DFT results

compound, space group, functional, static dielectric constant ε_0, experiment
Ca2 O6 Sc1 V1, #87, PBEsol, 260.7, -
ilmenite-type LiTaO3, -, r²SCAN+D3(BJ), 18.2, "LiTaO3 (R3c): static permittivity 46 (single crystal, approximate typical value)"
zinc blende AlP, -, PBEsol, 10.5, "static permittivity 9.8 (zincblende, 298 K)"
ordered LuAl0.5Ga0.5O3, #146, PBEsol, 14.8, -